Computed values

W_Hf at the (0001) I2 stacking fault in hexagonal Hf in P63/mmc was studied in DFT (r2SCAN), where its distance between tungsten and its closest atom, for W on the site nearest the fault plane equals 3.067 Å, its shortest bond length of W in the bulk-like region away from the fault equals 2.952 Å and its relaxation volume at a bulk-like site far from the fault plane equals -7.6 Å3.